Simulation summary

Calculations on substitutional bromine on the tellurium site in Y₅Te (space group P4/mmm, no. 123) (1 in 4) with PBEsol yield a substitutional energy of 0.6 eV.
With r2SCAN, we obtain for substitutional iron on the nickel site (11-fold site) in Ni₂Sn (space group P6₃/mmc, no. 194) (1 in 24) a substitutional energy of 1.1 eV.